Calculated properties

| crystal | system | method | remark | electronic reaction energy [eV] | reaction free energy with each gas at 1 bar (200 °C) [eV] | reaction free energy with each gas at 1 bar (300 °C) [eV] | reaction free energy with each gas at 1 bar (400 °C) [eV] |
|---|---|---|---|---|---|---|---|
| reaction Mo(acac)3(g) + 6 O3(g) → Mo(s) + 9 CO2(g) + 6 CO(g) + 21/2 H2(g) | acac: acetylacetonate | r²SCAN+rVV10//rev-vdW-DF2 | this method missed its lab check, putting depositions too far uphill | -33.34 | -47.42 | -49.90 | -52.39 |
| the reaction RuCp2(g) + 10 (CH3)2NNH2(g) → Ru(s) + 10 CH3NCH2(g) + 10 HCN(g) + 15 H2(g) | - | r²SCAN+rVV10//rev-vdW-DF2 | this method missed its lab check, putting depositions too far uphill | 19.89 | -1.55 | -5.09 | -8.67 |
| the reaction Rh(EtCp)(chd)(g) + 26 HCOOH(g) → Rh(s) + 39 CO(g) + 43/2 H2(g) + 13 H2O(g) | chd: 1,3-cyclohexadiene | rev-vdW-DF2 | this method missed its lab check, putting depositions too far uphill | 42.44 | 4.28 | -2.30 | -8.90 |
| reaction IrF6(gas) + 3/2 CH3OH(gas) ⟶ Ir(solid) + 3/2 CO(gas) + 6 HF(gas) | - | rev-vdW-DF2 | this method missed its lab check, putting depositions too far uphill | -3.62 | -7.26 | -7.96 | -8.66 |